Ge3LaRh (No. 107); r²SCAN; mass per unit volume 7.69 g/cm3; decomposition energy (negative if stable) -54 meV atom⁻¹; E_coh per atom 5.00 eV atom⁻¹; D(E_F) 0.31 per eV per atom
Br2CsGeI (No. 63); r²SCAN+rVV10; conduction-band effective mass 0.13 mₑ
rhombohedral bismuth(III) iodide; r²SCAN+D4; net magnetization 0.00 μ_B/atom
YCu3Te3 (R-3); r²SCAN+rVV10; net magnetization 0.00 μ_B/atom
CaPd5 (No. 191); r²SCAN; mass per unit volume 8.85 g/cm3; decomposition energy (negative if stable) 8 meV atom⁻¹; E_coh per atom 4.14 eV atom⁻¹; D(E_F) 0.89 per eV per atom
Na2BeF4 (disodium tetrafluoroberyllate) (No. 70); r²SCAN; ΔH_f -3.25 eV atom⁻¹
CdCsCuS2 (No. 119); r²SCAN+rVV10; average volume per atom 24.1 Å³ per atom
B3F12KNa2 (No. 21); r²SCAN+rVV10; frequency of the lowest Γ-point optical mode -25 cm⁻¹; maximum zone-center phonon frequency with LO-TO splitting 1169 cm⁻¹
AsCaRb (No. 129); LDA; ΔH_f -0.90 eV atom⁻¹
Li5P3Ti (No. 44); HSE06; calculated VBM–CBM gap 1.87 eV
DyIr3Be2 (P6/mmm); r²SCAN; average volume per atom 14.3 Å³ per atom
Ca3AsCl3 (Pm-3m); r²SCAN; net magnetization 0.00 μ_B/atom
KLiHfSe3 (Cmcm); r²SCAN; net magnetization 0.00 μ_B/atom
Na3LiW2O8 (P1), gap: G0W0; G0W0@r²SCAN; calculated lowest direct QP bandgap (G0W0, before subtracting the exciton binding energy) 6.32 eV
Ir2Np (No. 227); LDA; absorption length at 30.4 nm (TDDFT) 15.0 nm; absorption length at 58.4 nm (TDDFT) 4.9 nm; R(30.4 nm) from TDDFT 2.61 %; R(58.4 nm) from TDDFT 19.3 %
GaO6Rh3 (No. 146); r²SCAN; ΔH_f -1.17 eV atom⁻¹
IrI3 (C2/m); r²SCAN; high-frequency dielectric constant 6.97
Ba2PdRhN2 (Pmmm); r²SCAN; ρ_ph(300 K) along the best-conducting direction (r2SCAN) 4.49 uOhm cm; ρ_max/ρ_min over crystal directions in r2SCAN 29.61; phonon-limited resistivity at 77 K from the Ziman formula (r2SCAN) 1.01 uOhm cm; phonon-limited temperature coefficient of resistivity α (r2SCAN, 300 K) 0.433 % per K; Drude relaxation time at 300 K (r2SCAN) 35.1 fs; r2SCAN plasma frequency 4.31 eV
GeI4Sn (No. 10); r²SCAN, averaged at 300 K; mean hole effective mass m_h* 1.12 mₑ
Br2ClGeTl (No. 8); HSE06 with spin-orbit coupling; single-axis share of the spin texture at the conduction band minimum in HSE06 90 %; HSE06 spin-splitting energy ΔE at the CBM 24 meV; HSE06 band gap including spin-orbit coupling 1.32 eV; proportion of spin along one axis at the top of the valence band (HSE06 functional) 52 %; valence-band-edge spin splitting calculated with HSE06 1 meV; Rashba parameter at the conduction band minimum (HSE06) 0.72 eV Å
BeClI (No. 33); r²SCAN+rVV10; average volume per atom 26.9 Å³ per atom
NNi3Zn (No. 221); PBEsol, Reuss's bound at 300 K; Reuss lower bound on the bulk modulus at T = 300 K from GGA-PBEsol 210 GPa
GaPa2Sb3 (No. 115); r²SCAN+rVV10; calculated VBM–CBM gap 0.00 eV
CaCs2H6Sn (No. 38); r²SCAN; average volume per atom 20.1 Å³ per atom
TiPd3 (I4/mmm); phonons alone in r²SCAN, at 300 K; electron λ_mfp (300 K, r2SCAN) 12.1 nm
Cl2F4O (No. 5); vdW-DF3-opt2; mass per unit volume 2.63 g/cm3
Cs2N12Zn (No. 29); HSE06; calculated VBM–CBM gap 5.31 eV
B2Rh3Sc (No. 180), non-spin-polarized; r²SCAN; ΔH_f -0.70 eV atom⁻¹
B2CsO6Sb (No. 167); r²SCAN, of the electrons alone, at long wavelengths; refractive index 1.666; birefringence 0.133
LiSi8 (Cm); r²SCAN; net magnetization 0.00 μ_B/atom
Zr2N2ICl (P2/m); r²SCAN+rVV10; m_h* along the heaviest direction 15.35 mₑ; VB1–VB2 splitting at the VBM 0.10 eV; minimum energy separation to the next conduction band for states near the CBM 1.02 eV; smallest energy separation to the next band among states near the valence band maximum 0.07 eV; hole effective mass averaged in the layer plane 1.13 mₑ
Ga2LaRh3 (No. 191); r²SCAN; ΔH_f -0.87 eV atom⁻¹